compound & space group & method & result \\
\hline
Cu24As7PoS31Cl & #8 & r²SCANh & density 4.63 g/cm³; energy above competing phases 11 meV/atom \\
Au4Hg2Cd3 & #139 & DFT (r2SCAN) & net moment 0.00 μB per atom \\